## triclinic MgV2O6 (120) surface (P-1)
r2SCAN meta-GGA results
remark: perhaps lowered by a distortion
surface energy: 0.7 J/m2

## tetragonal Fe3CoAl4 (103) surface (P4/mmm)
r2SCAN meta-GGA results
surface energy: 2.2 J/m2

## orthorhombic InAl2N3 (Cmc2_1)
HSE06 hybrid DFT results
calculated min. direct gap: 3.51 eV
calculated electronic band gap E_g with SOC included: 3.50 eV

## MgPd2Sn2 (Pmmn)
r2SCAN meta-GGA results
V/N: 20 Å³/atom